At the HSE level, GaSb shows a calculated least direct gap of 0.88 eV. When it is measured, the band gap is 0.73 eV (zinc blende, 300 K, direct).